{"formula": "Rb2TeO4", "sg": "I4/mmm", "xc": "SCAN+rVV10", "volume [Å³ per atom]": 15.9}
{"formula": "In2Ga2S3Te", "sg": "Cm", "xc": "DFT-LDA", "remark": "doubtful: it includes the strain energy of another functional's geometry", "energy of formation [eV per atom]": -0.52}
{"formula": "NbAl5", "sg": "Amm2", "xc": "GGA-PBEsol", "remark": "without LO-TO splitting", "top optical phonon [cm⁻¹]": 319}
{"formula": "Sc3CoAl3Ge2", "sg": "P-62m", "case": "+0.5% biaxial strain in the (10-10) plane", "xc": "HSE", "density of states within about 0.2 eV of the Fermi level [states/eV per atom]": 0.210, "energy relative to the unstrained cell [meV/atom]": 0.651, "mean in-plane stress, positive in tension [GPa]": 1.206}
{"formula": "YSc2InN4", "sg": "Pmm2", "case": "-1% biaxial strain in the (010) plane", "xc": "SCAN0", "computed band gap [eV]": 2.88}
{"formula": "LiCuGa2Se4", "sg": "I-4", "xc": "HSE", "computed band gap [eV]": 2.11}
{"formula": "Ca4Au2SbP", "sg": "P2/m", "xc": "HISS", "remark": "doubtful: the gap is so narrow that the bands may be crossed or inverted", "computed smallest direct gap [eV]": 0.118}
{"formula": "alpha-NaCoO2", "case": "(0001) biaxial strain, ε = +2%", "xc": "GGA-PBEsol", "remark": "doubtful", "computed band gap [eV]": 0.85}
{"formula": "AuAgCu", "sg": "Imm2", "xc": "SOGGA", "volume [Å³ per atom]": 14.9}
{"formula": "Po3TeCl4", "sg": "Cm", "xc": "DFT-LDA", "remark": "doubtful: it relaxed to a cell whose proportions differ from the given one's by over 8%", "shear modulus (Hill average) [GPa]": 13.78, "Young's modulus (Hill average) [GPa]": 34.06, "highest zone-centre vibration of the computed cell [cm⁻¹]": 206.9, "energy of mixing from PoCl and TeCl in the C2/m structure [meV/atom]": -1.722, "Poisson's ratio (Hill average)": 0.235}
{"formula": "titanium gallium oxide (Ti6GaO)", "sg": "R-3", "xc": "GGA-PBEsol", "resistivity at 300 K [μΩ cm]": 95.0}
{"formula": "lithium tin oxide (Li2SnO3)", "sg": "Cmmm", "case": "uniaxial strain ∥ [100]: +1.2%", "xc": "DFT-LDA", "remark": "without LO-TO splitting", "top optical phonon [cm⁻¹]": 630}
{"formula": "half-Heusler TiPtGe", "sg": "F-43m", "xc": "TPSS", "computed smallest direct gap [eV]": 1.773}
{"formula": "AuSbS2", "sg": "Pnma", "xc": "optB88-vdW", "mean electron mass [electron masses]": 0.59}
{"formula": "ZnGa2SiAs4", "sg": "I-42m", "case": "(100) biaxial strain, ε = -2%", "xc": "OFR2", "volume [Å³ per atom]": 21.3}
{"formula": "In2BP3", "sg": "I-4m2", "xc": "GGA-PBEsol", "energy of formation [eV per atom]": 0.05}